First-principles data

an O vacancy with added Cl near the interface of amorphous SiO2 on amorphous InGaZnO4 (model 2), 2.3 Å into the amorphous InGaZnO4 from interface 1 | HSE (remark: one site in one model; the defect moves or rebonds away from this site; an unsure charge correction; a lower structure may be missing; not checked against measurements) | binding energy Eb referenced to an isolated Cl atom, positive for a bound state, for the Fermi level at the valence band maximum of amorphous InGaZnO4: -1.09 eV | energy gain on capture of a free Cl atom (positive if bound), Fermi level at the centre of the a-InGaZnO4 gap: 0.22 eV | energy required to remove the Cl atom to a free atom, with the Fermi level at the CBM of amorphous InGaZnO4: 1.54 eV
near-interfacial (V_O + Cl) defect in the a-Al2O3/bixbyite In2O3(001) heterostructure, depth in a-Al2O3 = 1.9 Å, relative to interface 1 | r²SCAN (remark: one site in one model; includes a wider rearrangement of the stack; a lower structure may be missing; not checked against measurements) | binding energy relative to an isolated Cl atom (positive when bound) with the Fermi level at the valence band maximum of bixbyite In2O3: 0.20 eV | Cl binding energy Eb (free-atom reference, positive if bound, EF at bixbyite In2O3 midgap): 1.03 eV | binding energy with respect to free atomic chlorine for a Fermi level at the conduction-band edge of bixbyite-type In2O3 (positive means favourable): 1.86 eV
O vacancy with added Cl near the amorphous Al2O3/amorphous InGaZnO4 interface, depth in a-Al2O3 = 2.0 Å, relative to interface 1 | r²SCAN (remark: one site in one model; a lower structure may be missing; not checked against measurements) | binding energy Eb referenced to an isolated Cl atom, positive for a bound state, for the Fermi level at the valence band maximum of amorphous InGaZnO4: 1.83 eV | energy gain on capture of a free Cl atom (positive if bound), Fermi level at the centre of the a-InGaZnO4 gap: 2.58 eV | energy required to remove the Cl atom to a free atom, with the Fermi level at the CBM of amorphous InGaZnO4: 3.34 eV
O vacancy with added Cl near the amorphous HfO2/amorphous In2O3 interface, depth in a-HfO2 = 2.0 Å, relative to interface 1 | r²SCAN (remark: one site in one model; a lower structure may be missing; includes a wider rearrangement of the stack; not checked against measurements) | binding energy Eb referenced to an isolated Cl atom, positive for a bound state, for the Fermi level at the valence band maximum of amorphous In2O3: 1.83 eV | energy gain on capture of a free Cl atom (positive if bound), Fermi level at the centre of the a-In2O3 gap: 1.27 eV
a Si dangling bond (backed by three N) with added Cl near the interface of SiO2 on Si3N4, 6.8 Å into the amorphous Si3N4 from interface 1 | HISS (remark: one site in one model; the site was built around H, so may be tight; a lower structure may be missing; the passivant doesn't stay bonded at the defect; the defect moves or rebonds away from this site; not checked against measurements) | binding energy Eb referenced to an isolated Cl atom, positive for a bound state, for the Fermi level at the valence band maximum of amorphous Si3N4: 1.52 eV
an As dangling bond (backed by one Al, one Ga and one In) with added Cl near the interface of Al2O3 on As-terminated In0.5Ga0.5As(001), 0.8 Å into the In0.5Ga0.5As from interface 2, the lower As-terminated (001) face of In0.5Ga0.5As against Al2O3 | HSE (remark: one site in one model; the carrier is trapped on other atoms nearby; the site was built around H, so may be tight; a lower structure may be missing; a nearby site is lower; a lower state of another sort isn't counted; not checked against measurements) | dissociation energy for release of a free Cl atom, defect charge q = 0 in both initial and final states: 2.24 eV
As dangling bond (backed by two Ga) with added Cl near the interface of Al2O3 on As-terminated GaAs(001), depth 0.7 Å in the GaAs, upper As-terminated (001) face against Al2O3, interface 1 | HSE (remark: one site in one model; the site was built around H, so may be tight; a lower structure may be missing; the passivant doesn't stay bonded at the defect; the defect moves or rebonds away from this site; not checked against measurements) | dissociation energy for release of a free Cl atom, defect charge q = 0 in both initial and final states: 3.84 eV | Cl BE w.r.t. isolated atom (Fermi level at GaAs VB maximum, positive = bound): 2.78 eV | chlorine binding energy referenced to the isolated atom (Fermi energy at the center of the GaAs bandgap, positive if favorable): 3.41 eV | Cl removal energy referenced to the free atom at EF = Ev + Eg of GaAs (positive if bound): 3.26 eV
ordinary Si–Si bond with additional Cl in the vicinity of the interface of SiO2 with (001) silicon (model 2), 1.9 Å deep in Si, measured from interface 1 | HSE (remark: one site in one model; the passivant doesn't stay bonded at the defect; not checked against measurements) | Eb vs. free Cl atom (EF at Si midgap, positive if bound): 1.51 eV | BE relative to gas-phase atomic Cl (EC − EF = 0 in Si, positive = favorable binding): 2.07 eV
threefold-coordinated Si defect (bonded to three Si) to which Cl is added, near the interface of HfO2 on (001)-oriented Si, at a depth of 0.7 Å in Si, measured from interface 2 between its lower (001) face and HfO2 | HSE (remark: one site in one model; the site was built around H, so may be tight; a lower structure may be missing; the passivant also bonds to other atoms; not checked against measurements) | dissociation energy for release of a free Cl atom, defect charge q = 0 in both initial and final states: 4.13 eV | Eb vs. free Cl atom (EF = EV of Si, positive if bound): 4.13 eV | Eb vs. free Cl atom (EF at Si midgap, positive if bound): 3.62 eV | BE relative to gas-phase atomic Cl (EC − EF = 0 in Si, positive = favorable binding): 3.06 eV
Ga dangling bond (backed by three N) with added Cl near the interface of Al2SiO5 on GaN(0001), d = 0.8 Å into GaN, interface 1: Ga-polar GaN(0001)/Al2SiO5 | HSE (remark: one site in one model; the site was built around H, so may be tight; a lower structure may be missing; the passivant also bonds to other atoms; includes a wider rearrangement of the stack; not checked against measurements) | Cl BE w.r.t. isolated atom (Fermi level at GaN VB maximum, positive = bound): 0.73 eV
a Si dangling bond (backed by three Si) with added Cl near the interface of Al2O3 on Si(001), 0.9 Å into the Si from interface 1, the upper (001) face of Si against Al2O3 | r²SCAN (remark: one site in one model; the site was built around H, so may be tight; a lower structure may be missing; not checked against measurements) | dissociation energy for release of a free Cl atom, defect charge q = -1 in both initial and final states: 1.98 eV
Ge DB (back bonds: 2 Ge, 1 O) + Cl near the HfO2/Ge(001) interface, at a depth of 0.3 Å in Ge, measured from interface 2 between its lower (001) face and HfO2 | r²SCAN (remark: one site in one model; the site was built around H, so may be tight; a lower structure may be missing; not checked against measurements) | dissociation energy for release of a free Cl atom, defect charge q = 0 in both initial and final states: 2.39 eV | Eb vs. free Cl atom (EF = EV of Ge, positive if bound): 2.24 eV | Eb vs. free Cl atom (EF at Ge midgap, positive if bound): 2.11 eV | BE relative to gas-phase atomic Cl (EC − EF = 0 in Ge, positive = favorable binding): 1.98 eV
Si dangling bond (backed by two Si and one O) with added Cl near the interface of La-doped HfO2/SiO2 on Si(001), at a depth of 0.4 Å in Si, measured from interface 4 between its lower (001) face and SiO2 | HSE (remark: one site in one model; the site was built around H, so may be tight; a lower structure may be missing; not checked against measurements) | dissociation energy for release of a free Cl atom, defect charge q = 0 in both initial and final states: 4.35 eV | Eb vs. free Cl atom (EF = EV of Si, positive if bound): 4.09 eV | Eb vs. free Cl atom (EF at Si midgap, positive if bound): 4.35 eV | BE relative to gas-phase atomic Cl (EC − EF = 0 in Si, positive = favorable binding): 4.35 eV
Ga dangling bond (backed by three N) with added Cl near the interface of SiO2 on the polar faces of GaN, d = 0.7 Å into GaN, interface 1: Ga-polar GaN(0001)/SiO2 | r²SCAN (remark: one site in one model; the site was built around H, so may be tight; a lower structure may be missing; the passivant also bonds to other atoms; not checked against measurements) | dissociation energy for release of a free Cl atom, defect charge q = +1 in both initial and final states: 1.18 eV | dissociation energy for release of a free Cl atom, defect charge q = 0 in both initial and final states: 3.81 eV | Cl BE w.r.t. isolated atom (Fermi level at GaN VB maximum, positive = bound): 1.49 eV | chlorine binding energy referenced to the isolated atom (Fermi energy at the center of the GaN bandgap, positive if favorable): 2.68 eV | Cl removal energy referenced to the free atom at EF = Ev + Eg of GaN (positive if bound): 3.81 eV
a Si dangling bond (backed by two Ge and one O) with added Cl near the interface of HfO2/SiO2 on Si0.75Ge0.25(001) strained to Si, 0.4 Å into the Si0.75Ge0.25 from interface 4, the lower (001) face of Si0.75Ge0.25 against SiO2 | r²SCAN (remark: one site in one model; the site was built around H, so may be tight; a lower structure may be missing; not checked against measurements) | dissociation energy for release of a free Cl atom, defect charge q = 0 in both initial and final states: 4.49 eV | Cl BE w.r.t. isolated atom (Fermi level at Si0.75Ge0.25 VB maximum, positive = bound): 4.49 eV | chlorine binding energy referenced to the isolated atom (Fermi energy at the center of the Si0.75Ge0.25 bandgap, positive if favorable): 4.49 eV | Cl removal energy referenced to the free atom at EF = Ev + Eg of Si0.75Ge0.25 (positive if bound): 4.40 eV
O vacancy with added Cl near the interface of orthorhombic Hf0.5Zr0.5O2(100) on amorphous SiO2, offset 0.7 Å from interface no. 1 toward the interior of the orthorhombic Hf0.5Zr0.5O2 | HSE (remark: one site in one model; not checked against measurements) | dissociation energy for release of a free Cl atom, defect charge q = +1 in both initial and final states: 3.14 eV | dissociation energy for release of a free Cl atom, defect charge q = 0 in both initial and final states: 2.81 eV | binding energy (positive if bound) relative to a free Cl atom (Fermi level at the VBM of orthorhombic Hf0.5Zr0.5O2): -1.28 eV | binding energy (positive if bound) relative to a free Cl atom (Fermi level at mid-gap of orthorhombic Hf0.5Zr0.5O2): 1.50 eV | binding energy (positive if bound) relative to a free Cl atom (Fermi level at the CBM of orthorhombic Hf0.5Zr0.5O2): 2.96 eV
an O vacancy with added Cl near the interface of amorphous Al2O3 on amorphous InGa3Zn2O8, 0.7 Å into the amorphous Al2O3 from interface 1 | r²SCAN (remark: one site in one model; a lower structure may be missing; not checked against measurements) | binding energy Eb referenced to an isolated Cl atom, positive for a bound state, for the Fermi level at the valence band maximum of amorphous InGa3Zn2O8: 0.80 eV | energy gain on capture of a free Cl atom (positive if bound), Fermi level at the centre of the a-InGa3Zn2O8 gap: 1.65 eV | energy required to remove the Cl atom to a free atom, with the Fermi level at the CBM of amorphous InGa3Zn2O8: 2.51 eV